According to transition-state theory on HSE06-D3(BJ)//r2SCAN+rVV10, the reaction OH* + CF3C2H4SH → C3H4F3S* + H2O on methyl-terminated amorphous SiO<sub>2</sub> with residual OH (2.8 Si-CH<sub>3</sub> and 1.4 OH per nm²), a model of SiOCH (1.45 nm² slab cell, gas phase at 10 Pa) (remark: not checked against measurements; one patch of a glass that a learned potential made; the slab may have a lower form) has an activation energy from the local Arrhenius slope for gaseous product desorption at 250 °C of 0.22 eV and a base-10 logarithm of the product desorption rate constant in s⁻¹ at 250 °C of 12.3.